Relaxed structures from a DFT study of a Ga dangling bond (backed by two As and one O) near the interface of Al2O3 on cation-terminated In0.5Ga0.5As(001)

They can include metastable forms and reference structures, such as a clean host or a free molecule. Learned potentials proposed many of the starting structures, and made any amorphous part.

A reaction's end (Al58As48Ga28H3In28O98S, net moment 1 μB), relaxed in r2SCAN:
264
Lattice="11.849 0 0 0 11.7451 0 0.4268 0.5867 31.418" pbc="T T T"
In 0.447 0.12 0.024
Ga 9.159 3.096 0.099
O 7.968 10.641 0.087
In 11.394 6.627 0.304
In 6.179 0.044 0.434
Ga 2.384 3.686 0.726
H 4.772 2.683 0.838
Ga 2.929 9.191 0.88
Ga 9.003 9.313 0.882
As 4.292 5.031 1.599
As 7.655 1.835 1.681
As 10.227 4.736 1.694
As 7.504 7.586 1.792
As 1.587 1.683 1.881
As 1.499 7.541 1.865
As 10.562 10.848 1.907
As 4.445 10.665 2.021
In 5.934 3.415 3.059
Ga 9.005 0.416 3.249
In 11.822 3.271 3.234
Ga 2.962 6.168 3.33
Ga 8.864 6.175 3.251
Ga 3.043 0.406 3.413
In 5.998 9.036 3.36
In 0.07 9.193 3.355
As 4.474 1.902 4.709
As 1.612 4.681 4.749
As 7.523 4.716 4.715
As 10.29 7.642 4.71
As 7.63 10.615 4.688
As 10.273 1.856 4.787
As 4.311 7.659 4.788
As 1.702 10.615 4.815
In 6.022 0.337 6.155
In 11.9 0.353 6.207
Ga 3.034 3.265 6.197
Ga 8.894 3.284 6.222
In 5.958 6.195 6.206
In 11.892 6.202 6.199
Ga 8.949 9.134 6.169
Ga 3.027 9.148 6.274
As 7.576 7.679 7.648
As 10.309 10.592 7.649
As 1.675 1.802 7.668
As 7.576 1.788 7.688
As 4.38 4.72 7.677
As 10.29 4.734 7.668
As 1.645 7.661 7.684
As 4.422 10.63 7.667
Ga 3.034 0.327 9.123
Ga 8.959 0.309 9.123
In 5.983 3.263 9.148
In 11.903 3.26 9.126
Ga 3.021 6.188 9.119
Ga 8.942 6.21 9.113
In 5.988 9.137 9.137
In 11.886 9.128 9.136
As 4.391 1.786 10.601
As 10.331 1.763 10.598
As 1.646 4.75 10.585
As 7.599 4.747 10.591
As 4.404 7.623 10.587
As 10.318 7.632 10.606
As 1.649 10.603 10.574
As 7.605 10.585 10.597
Ga 3.012 3.275 12.014
Ga 8.978 3.274 12.028
Ga 2.991 9.083 11.983
In 6.039 0.347 12.05
In 11.92 0.298 12.095
In 6.024 6.197 12.099
In 11.921 6.187 12.108
Ga 8.945 9.086 12.051
As 4.388 10.539 13.366
As 1.646 1.859 13.498
As 7.626 1.853 13.506
As 4.399 4.695 13.5
As 10.304 10.523 13.517
As 10.351 4.676 13.565
As 7.644 7.628 13.597
As 1.659 7.686 13.564
Ga 3.067 0.306 14.747
Ga 8.988 0.334 14.902
Ga 3.044 6.159 14.941
In 5.977 9.177 14.908
In 5.96 3.232 15.013
In 11.928 3.252 15.12
Ga 9.009 6.098 15.074
In 11.799 9.026 15.078
As 1.612 10.728 16.208
As 4.507 1.489 16.322
As 7.468 10.79 16.312
As 4.498 7.591 16.383
As 10.377 1.61 16.505
As 7.643 4.567 16.53
As 1.775 4.738 16.493
As 10.382 7.459 16.687
Ga 2.902 9.079 17.405
Ga 8.767 9.134 17.497
Ga 3.083 2.928 17.61
In 6.418 6.47 17.788
In 0.434 0.498 18.018
Ga 8.89 2.851 18.002
O 1.537 8.019 18.15
In 6.103 0.411 18.271
In 0.498 6.207 18.306
O 7.387 8.184 18.385
O 1.644 2.133 18.567
O 7.886 1.502 18.91
O 4.361 3.339 18.924
H 9.647 3.749 19.017
O 2.829 10.035 19.089
O 8.773 10.174 19.127
O 3.408 6.032 19.502
O 4.354 0.704 19.575
Al 1.38 8.995 19.592
O 5.748 10.254 19.676
O 0.774 4.631 19.753
Al 4.615 4.844 19.769
O 6.103 5.839 19.78
Al 7.244 9.31 19.761
O 11.525 9.332 19.834
O 11.702 11.756 19.95
Al 1.19 2.96 20.054
Al 10.228 10.642 20.123
Al 4.069 10.791 20.136
Al 4.412 2.25 20.548
O 11.83 6.96 20.467
Al 8.065 1.465 20.727
O 11.504 2.499 20.788
O 6.319 2.19 20.871
O 2.304 8.321 20.947
Al 3.148 6.82 20.988
O 9.625 0.486 21.106
O 2.64 2.93 21.072
Al 0.517 5.514 21.238
O 7.24 8.21 21.188
Al 11.046 8.34 21.334
O 4.804 4.019 21.351
Al 6.245 6.713 21.351
O 9.631 9.55 21.422
O 8.612 3.09 21.478
Al 11.465 0.848 21.626
O 3.238 10.609 21.798
Al 10.342 3.282 21.915
Al 6.753 3.676 21.88
O 7.39 11.901 21.882
O 2.179 5.662 21.986
O 4.6 6.933 21.983
O 4.352 1.195 22.136
O 11.02 4.899 22.216
O 6.982 5.424 22.33
O 1.297 0.911 22.359
Al 3.119 4.072 22.419
O 9.941 7.382 22.462
Al 8.535 8.541 22.488
O 0.378 9.042 22.519
Al 2.197 9.242 22.476
Al 6.034 1.074 22.566
Al 9.021 11.46 22.785
Al 2.926 12.108 22.783
O 10.903 11.43 23.035
O 11.06 2.291 23.208
O 6.565 2.679 23.328
Al 10.345 6.016 23.472
O 1.652 3.733 23.59
O 2.918 8.083 23.638
O 4.205 4.74 23.675
O 8.578 9.941 23.67
Al 1.097 2.043 23.766
Al 3.844 6.545 23.788
O 7.641 7.652 23.814
Al 11.843 10.204 23.822
O 8.869 1.15 23.914
Al 7.364 5.944 24.008
O 1.823 10.308 24.079
O 9.021 5.129 24.195
O 2.85 1.28 24.32
O 6.205 12.178 24.33
O 11.811 6.334 24.436
Al 7.363 1.754 24.573
Al 1.241 5.079 24.728
Al 10.365 1.625 24.847
O 5.296 6.763 24.756
Al 8.205 8.897 25.088
Al 2.437 8.959 25.108
O 12.142 1.4 25.191
Al 5.091 4.683 25.223
O 6.863 4.762 25.219
O 11.053 9.509 25.23
O 2.688 5.906 25.264
O 6.379 9.495 25.37
O 9.509 7.512 25.537
O 10.296 3.305 25.743
Al 8.603 4.093 25.665
Al 11.448 7.733 25.705
Al 3.748 1.441 25.839
Al 6.106 11.184 25.795
O 4.68 3.013 25.924
Al 5.421 8.12 25.907
O 7.873 2.482 26.045
O 1.283 8.277 26.221
O 3.759 8.727 26.231
O 9.798 12.183 26.211
O 1.092 4.262 26.301
O 4.606 11.766 26.489
O 8.617 9.648 26.688
Al 10.314 10.456 26.692
Al 0.779 0.997 26.802
O 4.6 5.322 26.923
Al 2.668 5.071 27.03
Al 9.416 6.614 27.049
O 12.136 11.125 27.045
O 2.435 1.456 27.072
Al 11.468 3.624 27.066
O 11.181 6.537 27.057
O 6.605 7.431 27.081
O 6.985 11.995 27.146
O 8.796 4.985 27.208
Al 8.512 1.19 27.3
Al 2.632 8.057 27.611
Al 4.922 3.608 27.68
O 11.613 2.028 27.837
O 1.948 6.409 27.996
Al 7.636 8.792 28.027
Al 5.656 6.289 28.149
O 3.176 3.762 28.206
O 10.84 9.415 28.212
Al 5.461 12.005 28.318
O 4.958 2.026 28.419
O 4.194 7.514 28.421
O 6.042 9.678 28.415
O 8.938 2.565 28.47
O 6.353 4.521 28.472
Al 12.133 6.176 28.469
O 8.887 7.42 28.458
Al 12.231 10.383 28.614
Al 3.107 1.892 28.698
Al 8.135 4.127 28.656
O 11.796 4.452 28.67
O 1.976 9.485 28.704
O 9.288 11.957 28.74
O 3.741 11.85 29.098
Al 10.55 1.406 29.167
Al 5.212 8.526 29.447
Al 9.997 8.444 29.463
O 8.427 9.45 29.517
O 6.229 7.083 29.738
O 11.441 7.158 29.696
O 11.77 11.757 29.689
Al 3.043 10.445 29.767
Al 8.13 11.124 29.762
O 6.571 11.97 29.789
O 1.801 2.124 29.915
Al 0.685 3.5 30.004
O 8.545 4.643 30.302
H 5.755 3.501 30.396
O 10.959 2.619 30.56
O 4.193 9.355 30.601
S 4.88 2.713 31.061
O 1.425 4.71 31.054
O 10.445 8.816 31.187
O 2.173 10.811 31.25
In 7.156 6.182 31.399

A reaction's end (Al58As48Ga28H3In28O98S, net moment 1 μB), relaxed in r2SCAN:
264
Lattice="11.849 0 0 0 11.7451 0 0.4268 0.5867 31.418" pbc="T T T"
In 0.402 0.06 0.021
Ga 9.125 3.127 0.118
O 7.881 10.661 0.123
In 6.033 0.203 0.344
In 11.396 6.699 0.299
Ga 2.716 3.496 0.462
H 5.18 2.848 0.737
H 2.961 0.724 0.778
Ga 8.965 9.343 0.837
Ga 2.933 9.187 0.866
As 10.268 4.753 1.646
As 1.929 1.474 1.689
As 7.674 1.8 1.685
As 4.408 4.953 1.664
As 7.572 7.479 1.745
As 1.55 7.507 1.856
As 10.554 10.809 1.92
As 4.498 10.615 1.996
In 0.065 3.225 3.088
In 5.993 3.324 3.14
Ga 9.04 0.411 3.265
Ga 8.926 6.107 3.254
Ga 3.067 6.193 3.331
In 6.043 8.97 3.279
In 0.109 9.155 3.343
Ga 3.123 0.275 3.486
As 7.67 10.552 4.643
As 1.699 4.631 4.668
As 7.577 4.681 4.739
As 10.33 7.6 4.698
As 4.513 1.828 4.754
As 10.343 1.87 4.752
As 4.381 7.663 4.803
As 1.707 10.561 4.856
In 0.112 6.137 6.145
In 6.082 0.259 6.163
In 11.912 0.347 6.206
Ga 3.071 3.237 6.193
Ga 8.955 3.243 6.227
In 6.005 6.167 6.215
Ga 8.987 9.099 6.157
Ga 3.057 9.112 6.299
As 10.336 10.565 7.641
As 7.62 1.744 7.683
As 1.704 1.78 7.665
As 4.416 4.69 7.672
As 10.347 4.708 7.654
As 1.674 7.608 7.676
As 7.617 7.657 7.65
As 4.454 10.595 7.681
Ga 3.064 0.306 9.124
Ga 8.99 0.275 9.129
In 6.016 3.222 9.136
In 11.937 3.232 9.133
Ga 3.053 6.152 9.122
Ga 8.99 6.184 9.103
In 6.02 9.102 9.148
In 11.917 9.094 9.119
As 10.357 1.738 10.599
As 4.416 1.766 10.602
As 1.673 4.725 10.591
As 7.631 4.719 10.571
As 4.428 7.592 10.59
As 10.348 7.611 10.604
As 1.671 10.575 10.563
As 7.629 10.56 10.603
Ga 3.036 3.252 12.02
Ga 9 3.253 12.024
Ga 3.012 9.062 11.981
In 6.059 0.325 12.053
In 11.946 0.271 12.093
In 6.055 6.164 12.092
In 11.946 6.166 12.111
Ga 8.969 9.061 12.052
As 4.403 10.521 13.367
As 1.663 1.84 13.498
As 7.642 1.838 13.505
As 4.421 4.677 13.502
As 10.323 10.504 13.515
As 10.367 4.659 13.564
As 7.661 7.606 13.594
As 1.676 7.671 13.565
Ga 3.082 0.29 14.75
Ga 9.001 0.316 14.899
Ga 3.062 6.144 14.941
In 5.992 9.156 14.906
In 5.976 3.214 15.02
In 11.939 3.234 15.12
Ga 9.025 6.084 15.075
In 11.813 9.01 15.081
As 1.62 10.72 16.208
As 4.508 1.482 16.33
As 7.471 10.784 16.307
As 4.507 7.579 16.387
As 10.38 1.597 16.505
As 7.654 4.559 16.533
As 1.78 4.731 16.491
As 10.387 7.452 16.69
Ga 2.91 9.072 17.406
Ga 8.768 9.131 17.496
Ga 3.08 2.924 17.617
In 6.428 6.461 17.793
In 0.437 0.492 18.019
Ga 8.891 2.84 18.004
O 1.536 8.02 18.145
In 6.098 0.407 18.275
In 0.504 6.205 18.307
O 7.39 8.18 18.386
O 1.635 2.134 18.571
O 7.872 1.506 18.915
O 4.353 3.344 18.928
H 9.656 3.729 19.019
O 2.827 10.038 19.085
O 8.764 10.182 19.119
O 3.389 6.034 19.501
O 4.349 0.712 19.583
Al 1.372 9.001 19.584
O 5.745 10.262 19.669
O 0.754 4.632 19.755
Al 4.6 4.85 19.774
O 6.09 5.843 19.784
Al 7.24 9.313 19.757
O 11.518 9.34 19.824
O 11.688 11.765 19.95
Al 1.175 2.963 20.058
Al 10.216 10.649 20.12
Al 4.062 10.799 20.137
O 11.816 6.964 20.461
Al 4.401 2.258 20.557
Al 8.048 1.478 20.733
O 11.49 2.507 20.8
O 6.305 2.207 20.883
O 2.29 8.329 20.941
Al 3.128 6.824 20.988
O 9.608 0.496 21.107
O 2.626 2.936 21.074
Al 0.493 5.518 21.24
O 7.224 8.219 21.189
Al 11.034 8.344 21.327
O 4.785 4.03 21.358
Al 6.228 6.722 21.354
O 9.619 9.547 21.406
O 8.597 3.102 21.485
Al 11.45 0.853 21.626
O 3.224 10.622 21.793
Al 10.325 3.29 21.925
Al 6.741 3.693 21.892
O 7.376 11.923 21.895
O 2.157 5.667 21.984
O 4.581 6.937 21.978
O 4.337 1.207 22.147
O 10.994 4.91 22.221
O 6.961 5.44 22.344
O 1.278 0.924 22.365
Al 3.098 4.081 22.422
O 9.929 7.391 22.462
Al 8.526 8.553 22.485
O 0.365 9.052 22.511
Al 2.183 9.252 22.466
Al 6.019 1.095 22.579
Al 9.006 11.488 22.796
Al 2.907 12.117 22.789
O 10.888 11.44 23.027
O 11.038 2.311 23.226
O 6.552 2.7 23.343
Al 10.313 6.025 23.479
O 1.632 3.744 23.593
O 2.907 8.097 23.627
O 4.186 4.748 23.679
O 8.572 9.959 23.662
Al 1.075 2.054 23.774
Al 3.828 6.555 23.794
O 7.638 7.673 23.817
Al 11.828 10.216 23.811
O 8.854 1.167 23.937
Al 7.314 5.973 24.031
O 1.809 10.322 24.067
O 8.986 5.159 24.223
O 6.191 0.456 24.335
O 2.826 1.286 24.328
O 11.781 6.346 24.44
Al 7.347 1.776 24.593
Al 1.216 5.095 24.726
O 5.303 6.789 24.73
Al 10.341 1.664 24.875
Al 8.197 8.919 25.084
Al 2.421 8.972 25.093
O 12.117 1.429 25.206
Al 5.069 4.65 25.221
O 6.835 4.775 25.239
O 2.659 5.933 25.247
O 11.036 9.53 25.223
O 6.372 9.514 25.36
O 9.496 7.538 25.553
Al 8.575 4.126 25.699
Al 11.426 7.748 25.705
O 10.274 3.341 25.77
Al 6.094 11.199 25.791
Al 3.724 1.439 25.85
O 4.656 3.008 25.922
Al 5.413 8.14 25.889
O 7.857 2.507 26.067
O 1.265 8.293 26.208
O 3.746 8.737 26.213
O 9.777 12.221 26.246
O 1.072 4.282 26.305
O 4.582 11.753 26.48
O 8.603 9.679 26.681
Al 10.3 10.484 26.679
Al 0.75 1.024 26.815
O 4.551 5.329 26.893
Al 2.647 5.08 27.027
O 12.117 11.147 27.036
O 2.41 1.459 27.08
Al 11.452 3.659 27.089
O 11.165 6.548 27.065
Al 9.4 6.633 27.061
O 6.592 7.448 27.069
O 6.964 12.015 27.139
Al 8.479 1.23 27.335
O 8.781 5.009 27.252
Al 2.616 8.067 27.587
Al 4.896 3.617 27.692
O 11.583 2.057 27.853
O 1.936 6.427 27.987
Al 7.63 8.825 28.016
Al 5.628 6.292 28.105
O 3.15 3.769 28.212
O 10.822 9.434 28.192
Al 5.43 12.01 28.296
O 4.921 2.013 28.37
O 6.328 4.571 28.392
O 4.181 7.521 28.394
O 6.031 9.679 28.4
O 8.885 2.625 28.532
Al 12.127 6.197 28.473
O 8.868 7.451 28.463
Al 12.215 10.396 28.598
Al 3.099 1.882 28.704
Al 8.06 4.178 28.708
O 11.811 4.473 28.702
O 1.956 9.488 28.681
O 9.243 12.014 28.784
O 3.72 11.839 29.099
Al 10.524 1.445 29.19
Al 5.195 8.531 29.42
Al 9.986 8.477 29.451
O 8.415 9.484 29.517
O 6.191 7.072 29.734
O 11.431 7.182 29.696
O 11.734 11.764 29.676
Al 3.023 10.431 29.755
Al 8.092 11.151 29.794
O 6.525 11.964 29.763
O 1.791 2.092 29.92
Al 0.726 3.507 30.024
O 8.37 4.726 30.415
O 10.943 2.667 30.573
O 4.183 9.347 30.583
S 5.18 3.036 30.947
O 1.604 4.633 31.053
O 10.461 8.881 31.158
O 2.129 10.747 31.234
In 7.015 6.212 31.41

A reaction's end (Al58As48Ga28H3In28O98S, net moment 1 μB), relaxed in r2SCAN:
264
Lattice="11.849 0 0 0 11.7451 0 0.4268 0.5867 31.418" pbc="T T T"
In 0.369 0.131 0.093
Ga 9.147 3.129 0.117
O 7.93 10.658 0.137
In 11.364 6.671 0.325
In 6.147 0.14 0.47
Ga 2.514 3.514 0.707
Ga 2.917 9.246 0.892
Ga 8.944 9.306 0.927
As 4.271 5.011 1.608
As 7.666 1.869 1.701
As 10.214 4.765 1.702
As 7.454 7.572 1.807
As 1.49 7.576 1.853
As 10.516 10.824 1.946
As 1.487 1.687 1.965
As 4.442 10.684 2.048
In 5.866 3.397 3.006
Ga 8.985 0.434 3.275
In 11.775 3.307 3.271
Ga 2.957 6.178 3.309
Ga 8.821 6.168 3.267
Ga 2.991 0.403 3.422
In 5.973 9.037 3.381
In 0.056 9.185 3.383
As 4.44 1.9 4.703
As 1.598 4.707 4.749
As 7.476 4.685 4.702
As 10.258 7.637 4.719
As 7.607 10.625 4.7
As 10.241 1.872 4.818
As 4.284 7.661 4.801
As 1.677 10.609 4.843
In 5.99 0.347 6.155
In 11.877 0.362 6.216
Ga 3.016 3.276 6.19
Ga 8.849 3.292 6.234
In 5.943 6.187 6.195
In 11.869 6.205 6.206
Ga 8.927 9.14 6.176
Ga 3.005 9.144 6.292
As 7.554 7.678 7.648
As 1.658 1.812 7.669
As 7.543 1.789 7.702
As 4.361 4.726 7.679
As 10.264 4.736 7.672
As 1.621 7.661 7.699
As 4.401 10.634 7.675
As 10.288 10.598 7.657
Ga 3.016 0.335 9.124
Ga 8.936 0.313 9.126
In 11.883 3.265 9.125
Ga 3.003 6.188 9.123
Ga 8.923 6.216 9.114
In 5.97 9.139 9.135
In 11.866 9.136 9.142
In 5.957 3.271 9.154
As 4.371 1.79 10.608
As 10.313 1.767 10.6
As 1.628 4.75 10.589
As 7.582 4.751 10.594
As 4.388 7.626 10.589
As 10.299 7.636 10.61
As 1.632 10.609 10.578
As 7.587 10.584 10.601
In 6.024 0.352 12.048
Ga 2.996 3.278 12.017
Ga 8.964 3.279 12.026
Ga 2.977 9.089 11.981
In 11.905 0.305 12.094
In 6.011 6.203 12.098
In 11.907 6.193 12.105
Ga 8.931 9.09 12.053
As 4.376 10.543 13.367
As 1.634 1.861 13.501
As 7.615 1.856 13.506
As 4.387 4.7 13.501
As 10.291 10.527 13.518
As 10.339 4.68 13.565
As 7.633 7.631 13.601
As 1.647 7.689 13.564
Ga 3.057 0.31 14.746
Ga 8.979 0.341 14.9
Ga 3.035 6.165 14.938
In 5.967 9.182 14.904
In 5.951 3.238 15.007
In 11.919 3.259 15.115
Ga 9.001 6.102 15.072
In 11.79 9.032 15.073
As 1.606 10.729 16.208
As 4.5 1.495 16.32
As 7.463 10.792 16.312
As 4.491 7.595 16.382
As 10.371 1.617 16.502
As 7.634 4.57 16.529
As 1.766 4.744 16.492
As 10.377 7.464 16.687
Ga 2.899 9.084 17.403
Ga 8.764 9.138 17.494
Ga 3.078 2.937 17.603
In 6.415 6.479 17.781
In 0.431 0.507 18.009
Ga 8.888 2.863 17.994
O 1.54 8.021 18.157
In 6.103 0.419 18.26
In 0.49 6.215 18.3
O 7.385 8.189 18.387
O 1.644 2.137 18.568
O 7.889 1.51 18.905
O 4.355 3.349 18.922
H 9.646 3.756 19.014
O 2.831 10.042 19.091
O 8.774 10.178 19.128
O 3.407 6.044 19.503
O 4.359 0.711 19.576
Al 1.385 9.002 19.593
O 5.748 10.258 19.683
O 0.776 4.638 19.753
Al 4.614 4.855 19.764
O 6.101 5.85 19.78
Al 7.244 9.317 19.759
O 11.529 9.336 19.838
O 11.707 11.758 19.946
Al 1.19 2.968 20.051
Al 10.232 10.643 20.118
Al 4.072 10.798 20.134
Al 4.411 2.263 20.537
O 11.835 6.967 20.474
Al 8.076 1.473 20.716
O 11.509 2.502 20.796
O 6.325 2.202 20.865
Al 3.15 6.833 20.988
O 2.306 8.334 20.955
O 9.633 0.491 21.104
O 2.64 2.94 21.073
Al 0.526 5.521 21.238
O 7.242 8.218 21.19
O 4.807 4.031 21.347
Al 6.244 6.723 21.348
Al 11.051 8.345 21.337
O 9.636 9.553 21.422
O 8.622 3.097 21.473
Al 11.472 0.844 21.614
O 3.242 10.622 21.804
Al 10.349 3.288 21.92
Al 6.762 3.691 21.863
O 7.399 11.919 21.88
O 2.187 5.673 21.992
O 4.601 6.945 21.988
O 4.356 1.22 22.13
O 11.032 4.905 22.219
O 6.994 5.435 22.32
O 1.299 0.92 22.361
Al 3.124 4.079 22.417
Al 6.042 1.105 22.542
O 9.947 7.386 22.472
Al 8.539 8.545 22.484
O 0.379 9.048 22.525
Al 2.197 9.255 22.482
Al 9.027 11.47 22.782
Al 2.934 12.13 22.771
O 10.908 11.438 23.034
O 11.065 2.309 23.225
O 6.578 2.707 23.317
Al 10.362 6.017 23.476
O 1.658 3.738 23.6
O 2.91 8.092 23.648
O 4.206 4.749 23.674
O 8.581 9.947 23.665
Al 1.09 2.051 23.763
Al 3.83 6.552 23.779
O 7.645 7.65 23.816
Al 11.841 10.211 23.825
O 8.88 1.154 23.921
Al 7.403 5.935 23.992
O 1.816 10.314 24.09
O 9.039 5.119 24.193
O 6.204 0.468 24.302
O 2.861 1.287 24.317
O 11.818 6.331 24.455
Al 7.374 1.779 24.556
Al 1.245 5.072 24.748
O 5.269 6.771 24.769
Al 10.373 1.638 24.862
Al 8.211 8.898 25.08
Al 2.427 8.969 25.117
O 12.153 1.405 25.198
Al 5.093 4.733 25.22
O 6.869 4.793 25.226
O 11.056 9.515 25.238
O 2.69 5.902 25.276
O 6.373 9.508 25.335
O 9.517 7.513 25.54
Al 8.614 4.105 25.683
Al 11.451 7.735 25.715
Al 6.127 11.201 25.737
Al 3.764 1.448 25.824
O 10.306 3.318 25.764
O 4.698 3.031 25.942
Al 5.402 8.148 25.882
O 7.871 2.494 26.039
O 1.281 8.284 26.241
O 3.751 8.752 26.241
O 9.807 12.196 26.224
O 1.108 4.255 26.33
O 4.636 11.773 26.476
O 8.612 9.656 26.673
Al 10.316 10.468 26.693
Al 0.79 1.007 26.809
O 4.593 5.357 26.937
Al 2.677 5.072 27.046
O 2.461 1.46 27.075
Al 11.472 3.635 27.096
O 11.189 6.549 27.078
Al 9.427 6.634 27.064
O 6.569 7.511 27.097
O 12.143 11.138 27.058
O 7.026 11.947 27.107
O 8.803 5.009 27.216
Al 8.513 1.203 27.307
Al 2.621 8.077 27.628
Al 4.978 3.671 27.659
O 11.614 2.031 27.841
O 1.957 6.409 28.013
Al 7.623 8.835 28.011
O 3.253 3.715 28.21
Al 5.651 6.345 28.17
O 10.818 9.446 28.224
Al 5.528 11.753 28.28
O 5.203 2.018 28.36
O 8.87 7.462 28.449
O 4.178 7.552 28.443
O 5.946 9.803 28.392
O 8.92 2.593 28.46
O 6.367 4.585 28.46
Al 12.136 6.189 28.499
Al 12.215 10.405 28.634
Al 3.068 1.912 28.72
Al 8.14 4.162 28.676
O 11.81 4.462 28.701
O 1.978 9.534 28.717
O 9.279 11.993 28.77
O 3.788 11.915 29.077
Al 10.561 1.421 29.186
H 5.477 2.142 29.295
Al 9.964 8.476 29.472
Al 5.184 8.586 29.453
O 8.368 9.498 29.5
O 6.242 7.18 29.729
O 11.438 7.195 29.705
O 11.751 11.764 29.715
Al 3.036 10.523 29.769
Al 8.138 11.174 29.819
O 6.567 12.009 29.797
O 1.752 2.102 29.895
Al 0.685 3.509 30.056
O 8.563 4.682 30.307
O 10.948 2.63 30.577
O 4.185 9.433 30.598
O 1.51 4.648 31.09
H 3.913 1.569 31.185
S 4.677 2.674 31.192
O 10.387 8.839 31.192
O 2.196 10.911 31.255
In 7.07 6.173 31.415
